Simulation summary

polar Pca2₁ phase of Hf0.5Zr0.5O2 with 18.8 cat.% Al and compensating vacancies on 4.69% of O sites, mechanically free, single Hf13Zr13Al6O61 SQS, monodomain, long axis as 1, polarization as 3, sign of P taken from the fluorite reference | r2SCAN meta-GGA (remark: not checked against measurements) | elastic constant C44: 77 GPa | elastic constant C55: 65 GPa | elastic constant C66: 88 GPa
amorphous InGaZnO4 of low density (5.53 g/cm³), H atom (neighbours Ga at 1.65 Å (which has 3 O), Zn at 1.75 Å (3 O); nearest O at 2.69 and 2.75 Å; H at 2.27 Å) at an O vacancy holding two H (charge +1; as two H on metals; the missing O was bonded to 2 In, 1 Ga and 1 Zn; nearest metals Ga at 1.7 Å, Zn at 2.0 Å, In at 2.6 Å, In at 2.9 Å and Ga at 3.1 Å) | HSE06 on r²SCAN geometries (remark: a learned potential made the glass; the structure isn't a minimum in HSE06; this form is never the stable one in HSE06) | isotropic ¹H hyperfine coupling: 36.3 MHz | principal ¹H hyperfine value (smallest in size): 31.5 MHz | principal ¹H hyperfine value (middle in size): 32.6 MHz | principal ¹H hyperfine value (largest in size): 44.8 MHz
Os2Al3-type Ru2Al3(001), Al termination, smooth bare surface, terminated with the top layer 1.51 Å above the next ((Ru)) layer, (1×1) surface cell | r2SCAN meta-GGA | relaxation of the top interlayer spacing (negative if it contracts): -15.6 %
Y3Os8B6 (space group Fmmm), r2SCAN structure, axes a < b < c | LAK + Boltzmann transport with a constant mean free path (remark: the same calculation in r2SCAN missed its lab check) | ordinary weak-field Hall coefficient at 295 K (negative if electron-like) (field along a): 3.71 ×10⁻¹⁰ m³/C | ordinary weak-field Hall coefficient at 295 K (negative if electron-like) (field along b): 6.72 ×10⁻¹⁰ m³/C | ordinary weak-field Hall coefficient at 295 K (negative if electron-like) (field along c): -2.55 ×10⁻¹⁰ m³/C | ordinary weak-field Hall coefficient at 295 K (negative if electron-like) (averaged over directions): 2.63 ×10⁻¹⁰ m³/C
sapphire (aluminium oxide), substitutional Ir on the Al site, spin state with total moment 2 μB for defect charge -2 and 1 μB for defect charge -3 | HISS (remark: one charge is never the lowest (negative U); the spin is unsure; this method missed its lab check) | transition level above valence band (-2/-3): 7.94 eV | transition level below conduction band (-2/-3): 1.50 eV
cubic yttrium(III) oxide (space group #206), interstitial O, charge -2, atom: O with 4 Y at 2.22 Å and 6 O at 2.63 to 2.68 Å, part of the defect | PBEsol ΔSCF on r²SCAN geometries (remark: such values missed their lab check) | core-level O 1s binding-energy shift (relative to the perfect crystal): -1.33 eV
Al3Sc (scandium trialuminide) (space group #221), substitutional Cl on the Al site | r2SCAN meta-GGA (remark: not checked against measurements) | formation energy relative to that of Cl's most stable site (extreme Al-rich limit, where a native defect costs no energy): 0.77 eV | formation energy relative to that of Cl's most stable site (extreme Sc-rich limit, where a native defect costs no energy): 0.00 eV | formation energy relative to that of Cl's most stable site (chemical potentials midway between their two extremes): 0.00 eV
Al_Mo defect 2.4 Å beneath the Si-terminated hexagonal MoSi2(10-11) surface | r²SCAN+rVV10 on rescaled rev-vdW-DF2 geometries (remark: the same calculation in rev-vdW-DF2 missed its lab check on pure metals) | substitution energy (Al taken from solid Al, Mo returned to solid Mo): 2.56 eV | segregation energy (from the like site 4.6 Å deep, negative if this site is favored): -0.54 eV
bare Cu(111), full inhibitor layer of acetic acid (bound by AcOH → C2H3O2* + ½ H2), 1.48 nm² cell, 6.7 molecules per nm² | RPBE//r²SCAN+rVV10 (remark: r2SCAN+rVV10 missed its lab check on layers' densities and losses) | mean reaction energy per molecule: 0.50 eV | reaction energy of putting back the most weakly held molecule: 1.10 eV
a rearranged form of bare β-Ga2O3(010), after adsorbing 0.7 HF per nm², 1.37 nm² cell | r²SCAN+rVV10 (remark: a rebuilt layer, which a real surface needn't reach) | mean Bader charge before the modification (surface O bonded to 1 H of the added atoms): -1.32 e | mean Bader charge after the modification (surface O bonded to 1 H of the added atoms): -1.32 e | mean length of the intact back bonds to Ga before the modification (surface O bonded to 1 H of the added atoms): 1.848 Å | mean length of the intact back bonds to Ga after the modification (surface O bonded to 1 H of the added atoms): 1.884 Å
anatase titania, Cl in an interstitial position, lowest-energy state along the hop path | DFT (PBEsol) (remark: a rival form or path lies close; not checked against measurements) | lowest principal value of the elastic dipole (positive if it expands the crystal) (charge +1, Fermi level at the valence band top): 10.5 eV | middle principal value of the elastic dipole (positive if it expands the crystal) (charge +1, Fermi level at the valence band top): 12.8 eV | highest principal value of the elastic dipole (positive if it expands the crystal) (charge +1, Fermi level at the valence band top): 23.2 eV
amorphous WO3 slab with a surface OH density of 4.1 per nm², modeling the native oxide on tungsten, reaction O-H* + Ru(tmm)(CO)3 → O-Ru(CO)3(tmm·H)* (Ru(tmm)(CO)3 = tricarbonyl(trimethylenemethane)ruthenium) at a full inhibitor layer of butylphosphonic acid (bound by BuPO3H2 + OH* → PC4H10O3* + H2O; 1.4 per nm²), less one molecule per cell,, 1.46 nm² supercell | rev-vdW-DF2//r²SCAN+rVV10 (remark: not checked against measurements; from a constrained structure, not a true saddle; one patch of a glass that a learned potential made) | transition-state energy (relative to the separated reactants): 0.13 eV | activation barrier (from the adsorbed state): 0.76 eV | shift of the transition-state energy by the inhibitor (inhibited less uninhibited surface, each at its best site): -0.22 eV
diamond cubic Si (space group Fd-3m), Ga on Si's site next to interstitial C, charge -1 | r2SCAN meta-GGA (remark: such values missed their lab check; one k-point can split like atoms by about 0.3 eV; the frozen core may make Si's shifts 10 to 20% too large) | initial-state Si 2p binding-energy shift from the perfect crystal (one atom 1.1 Å from the defect's centre): -0.22 eV | initial-state Si 2p binding-energy shift from the perfect crystal (one atom 1.7 Å from the defect's centre): -0.12 eV | initial-state Si 2p binding-energy shift from the perfect crystal (mean over 2 atoms 3.0 Å from the defect's centre): -0.39 eV | initial-state Si 2p binding-energy shift from the perfect crystal (mean over 2 atoms 3.3 Å from the defect's centre): -0.36 eV | initial-state Si 2p binding-energy shift from the perfect crystal (mean over 2 atoms 3.5 Å from the defect's centre): -0.59 eV | initial-state Si 2p binding-energy shift from the perfect crystal (one atom 3.7 Å from the defect's centre): -0.43 eV
RhH on the Al/Rh-terminated (110) surface of RhAl | optB88-vdW//rev-vdW-DF2 (remark: the same calculation in rev-vdW-DF2 missed its lab check) | formation energy (against Rh(s) and H2(g)): 0.48 eV
alpha-quartz SiO2 (space group P3221), Cu on Si's site, net spin 3 μB at charge 0 and 2 μB at charge -1 | HISS | mass-weighted displacement ΔQ between the charge states (0/-1): 3.07 amu^½ Å | largest displacement of an atom between the charge states (0/-1): 0.23 Å
(10-14) surface of NiCl2, reaction Ni* + 2 Cl* + 2 THF(g) → Ni vacancy + NiCl2(THF)2(g) at a top Ni atom (originally bonded to 5 Cl), 1.44 nm² surface cell | r²SCAN+rVV10 (remark: not checked against measurements) | overall reaction energy per atom removed: 1.40 eV
Rb–Ru pair (neutral atoms, isolated), lowest electronic state found, unrestricted calculation | scalar-relativistic r²SCAN | expectation value of S² (0.3 Å apart): 0.75 | expectation value of S² (0.35 Å apart): 1.75 | expectation value of S² (0.4 Å apart): 0.75 | expectation value of S² (0.45 Å apart): 0.75 | expectation value of S² (0.5 Å apart): 0.75 | expectation value of S² (0.6 Å apart): 0.75
TaSi2 (tantalum disilicide) (space group #180), free-standing (0001) nanofilm (thickness 0.44 nm), 2-atomic-layer-thick film | r2SCAN meta-GGA (remark: this method missed its lab check on elements' work functions) | work function: 4.41 eV
gas-phase reaction SiH2(NHtBu)2 + HF → SiHF(NHtBu)2 + H2 | CCSD(T)//PBE0-D3(BJ) (remark: not checked against measurements; the barrier from the reactants' complex may be much higher) | activation enthalpy at 298 K (one step, from separated reactants): 115.6 kJ/mol
gas-phase dissociative electron attachment e⁻ + Si(iPr)Cl2 → SiCl2⁻ + iPr | CCSD(T)//ωB97X-D3(BJ) (remark: not checked against measurements) | thermochemical threshold energy at 0 K: 0.60 eV
hydroxylated rutile SnO2(110), with 4.7 terminal OH and 4.7 bridging OH per nm², after replacing 2.3 OH per nm² by F, 1.29 nm² surface cell | HSE06//r²SCAN+rVV10 (remark: sensitive to the slab's thickness) | highest occupied level of the slab's upper half (relative to vacuum): -8.89 eV | lowest unoccupied level of the slab's upper half (relative to vacuum): -5.57 eV
In-Ga-Zn oxide (amorphous, 5:1:3 metal atomic ratio), O atom (bonded to 3 In and 1 Ga; 2.88 Å from the defect) at an O vacancy (charge +2; the missing O was bonded to 3 In and 1 Zn; nearest metals In at 2.3 Å, In at 2.7 Å, Zn at 2.7 Å, In at 2.8 Å and In at 3.4 Å) | r2SCAN meta-GGA (remark: not checked against measurements; a learned potential made the glass; includes a lasting rearrangement of the glass; without the cell's charged background, about 0.2 eV higher per unit of positive charge; with the core hole its sign may differ) | initial-state O 1s binding-energy shift (relative to its element's mean in the defect-free film): 0.23 eV | initial-state O 1s binding-energy shift (relative to the same atom without the defect): 0.46 eV
breakdown of HCOOH* into HCO* and OH* on an Mo(110) surface carrying a preadsorbed Br layer of 5.3 atoms per nm², surface cell area 1.12 nm² | rev-vdW-DF2 (remark: this method missed its lab check on clean surfaces' barriers; the layer rearranges into a higher form than its reference, and a lower one may exist) | activation barrier from the adsorbed reactant: 0.26 eV | reverse activation barrier from the separately adsorbed products: 1.62 eV | energy of the transition state less that on the clean surface, both relative to the gas: 0.66 eV
clean (100) surface of TiN, reaction MoCl5 → MoCl4* + Cl* at a full inhibitor layer of methanethiol (bound by MeSH → CH3S* + ½ H2; 6.2 per nm²), 1.78 nm² supercell | r²SCAN+rVV10 | reacting Mo-Cl distance at the transition state: 3.36 Å | reacting Cl-Ti distance at the transition state: 2.29 Å